We ran r2SCAN on a neutral Mn vacancy in Tc2MnPd3 (P-62m) and found that its change in total cell magnetization due to one vacancy is 4.19 Bohr magnetons.
When orthorhombic Cs3NbS4 (Pnma) is calculated with HSE06, the calculated smallest direct gap is 3.59 eV, the calculated band gap in the presence of spin-orbit coupling is 3.59 eV, the theoretical density is 3.45 g/cm3 and the formation energy with respect to competing phases is -153 meV/atom.
We ran r2SCAN on tetragonal CaFeCoSi2 (I-4m2) (remark: the magnetic order is undecided) and found that its maximum on-site magnetic moment is 1.55 Bohr magnetons, its magnetisation μ0M is 0.00 T and its magnitude of the spin polarization at the Fermi level is 0.00 %.
When the (0 1 0) face of orthorhombic Sc5As4Te (Immm) is calculated with RPBE, the adsorption energy of atomic nitrogen at the GGA-RPBE level is 0.82 eV.
When tetragonal SrRuH8 (I41/acd) is calculated with r2SCAN, the theoretical density is 3.53 g/cm3, the formation energy with respect to competing phases is 21 meV/atom and the cohesive energy per atom is 2.97 eV per atom.
When cubic U3Ni3Sb4 (I-43d) is calculated with r2SCAN+rVV10, the calculated band-gap energy is 0.24 eV. Experimentally, it has a band gap of 0.27 eV (Y3Au3Sb4 type, polycrystal, thermal gap from exp(Eg/2kT) above about 230 K, resistivity and Hall effect).
When orthorhombic Gd7HfV7SiO32 (I222) is calculated with HSE06, the theoretical density is 5.65 g/cm3 and the formation energy with respect to competing phases is 29 meV/atom.
We ran r2SCAN on the (1 1 1) face of tetragonal Co6GeSi (P4/mmm) and found that its work function φ is 4.42 eV.
When monoclinic LiMg3NiO5 (Cm) is calculated with r2SCAN+U, the formation enthalpy is -2.41 eV per atom.
We ran r2SCAN on orthorhombic AcPdTl (Pnma) and found that its modulus of elasticity in shear is 19 GPa and its elastic modulus (E) is 53 GPa.
When Ba2GeS4 (Pnma) is calculated with r2SCAN, the net magnetization is 0.00 μ_B/atom.
We ran r2SCAN on monoclinic Sr2BiScO6 (P21/c) and found that its theoretical density is 6.31 g/cm3, its formation energy with respect to competing phases is -57 meV/atom and its cohesive energy per atom is 5.37 eV per atom.